First-principles data

When ScZr4N4 (I4/m) is calculated with r2SCAN meta-GGA, the volume is 13.4 Å³ per atom.
In the lab, CaMg(CO3)2 (R-3) shows a thermal conductivity of 4.7 W/(m K) (dolomite, single crystal, in the basal plane, 298 K) and a thermal conductivity of 4.3 W/(m K) (dolomite, single crystal, along c, 298 K). When dolomite CaMg(CO3)2 is calculated with r2SCAN meta-GGA, the a-axis lattice thermal conductivity at 300 K (r2SCAN, phonon BTE) is 7.63 W/m-K, the κph(300 K) parallel to b from the Peierls–Boltzmann equation at the r²SCAN level is 7.63 W/m-K, the lattice contribution to the c-axis thermal conductivity at 300 K from Boltzmann transport theory at the r2SCAN level is 6.25 W/m-K, the Λ50 at 300 K (phonon BTE, r2SCAN) is 18.0 nm, the lattice contribution to the thermal conductivity at 300 K (directional average, single isotope per element, r2SCAN + BTE) is 7.22 W/m-K and the τ_4ph⁻¹/τ_tot⁻¹ for heat-carrying modes (r2SCAN-BTE, T = 300 K) is 14.3 %.
We ran r²SCAN+U on CaCrF5 (No. 15) and found that its G is 36 GPa and its Young modulus is 93 GPa.
We ran r2SCAN meta-GGA on Sc2CrGe2 (No. 127) (spin-restricted) and found that its calculated density is 5.53 g/cm3, its cohesive energy Ec is 4.33 eV atom⁻¹ and its DOS at EF is 0.789 per eV per atom.
We ran r2SCAN meta-GGA on Hf7B6CN2 (Cmmm) and found that its net magnetic moment μ is 0.00 μ_B/atom.
We ran HSE06, with r²SCAN's spin-orbit correction on Ba8SrB6N12 (No. 221) and found that its calculated photodiode Eg is 3.15 eV.
We ran Boltzmann equation in r²SCAN+U on NiHfF6 (No. 148) and found that its relative contribution of phonon coherences to the lattice thermal conductivity at 300 K (BTE, r2SCAN+U) is 7.65 % and its mean fractional linewidth ⟨Γ/ω⟩ at T = 300 K from the r2SCAN+U phonon Boltzmann equation is 3.27 %.
We ran Meep, on r²SCAN on Sr2NiIr2 (No. 71) and found that its dense L/S contrast of the mask is 94.6 % and its two-pitch best-focus delta of the mask is 11.1 nm.
We ran r²SCAN+U on KCuO (No. 139) and found that its E_form is -1.15 eV atom⁻¹.
We ran r²SCAN, from the Fermi surface on ZrSi2-type LuGe2 and found that its directionally averaged Drude plasma energy is 5.72 eV.
We ran G₀W₀@r²SCAN (with r²SCAN's spin-orbit coupling added) on Ag2Al2Te3Se (C2) and found that its calculated lowest direct G₀W₀ quasiparticle gap including SOC is 2.17 eV and its calculated energy of the minimum direct gap above Eg in G₀W₀ with SO coupling is 0.00 eV.
We ran r2SCAN meta-GGA on Ca3Cu6Ga5 (No. 71) and found that its G is 34 GPa and its Young modulus is 88 GPa.
We ran r²SCAN+U on MgMo2O4 (No. 227) and found that its highest longitudinal piezoelectric stress constant is 0.00 C/m2, its maximum longitudinal piezoelectric strain coefficient is 0.0 pC/N, its largest shear component of the piezoelectric tensor dij is 2.4 pC/N, its hydrostatic piezoelectric charge coefficient is 0.0 pC/N and its maximum effective transverse piezoelectric coefficient e31,f is 0.10 C/m2.
When LiErS2 (R-3m) (element: Li) is calculated with r²SCAN, harmonic, the single-axis r.m.s. atomic displacement √⟨u²⟩ of Li at T = 298 K (r2SCAN meta-GGA) is 0.187 Å.
When anti-CdI2-type Ti2O is calculated with r2SCAN meta-GGA, the incompressibility is 198 GPa.
We ran Boltzmann equation in the hybrid HSE06 on Ba2SrY2Cu2PtO10 (No. 12) (temperature: 300) (remark: without scattering by spins) and found that its Tr(κph)/3 at 300 K at the HSE06 level is 3.18 W/m-K, its phonon thermal conductivity κph in the direction where it is lowest, from the Boltzmann equation with HSE06 at 300 K is 2.43 W/m-K and its ratio of maximum to minimum directional lattice thermal conductivity at 300 K from the Boltzmann transport equation with HSE06 is 1.49.